Crystal  Symmetry  System  Functional  Remark  Substitution energy E_sub [eV]
Al3GaIn4Sb8  R3m  silicon-on-indium substitution (site 1 of 2), 1/8 substitution  HSE06 hybrid DFT  doubtful: it includes the strain energy of another functional's geometry  1.64
Zr4S5SeTe2  Pm  Br substituting for S (site 5 of 5), 1 in 15  r2SCAN-L  doubtful: it includes the strain energy of another functional's geometry  0.20
W2TiMoS8  Pmm2  P substituting for S (next to 2 Mo and 1 W), 1 in 32  r2SCAN+D3(BJ)  -  1.91
AgBiBr2S  Cmcm  arsenic-on-sulfur substitution, 1/6 substitution  rVV10  doubtful  1.36
Bi2O9Si3  P6_3/m  tungsten-on-silicon substitution, 1/6 substitution  DFT-LDA  doubtful: it includes the strain energy of another functional's geometry  5.03
GaMgZn  P-6m2  indium-on-zinc substitution, 1/12 substitution  r2SCAN meta-GGA  doubtful: the cell's symmetry or starting geometry may have kept it from a lower structure  0.34
HfIr9Sc2  P4/mmm  copper-on-iridium substitution (site 1 of 4), 1/18 substitution  HSE06 hybrid DFT  doubtful: it includes the strain energy of another functional's geometry  0.88
Mg2Pd2Sc  P-3m1  copper-on-magnesium substitution, 1/12 substitution  TM  doubtful: it includes the strain energy of another functional's geometry  0.89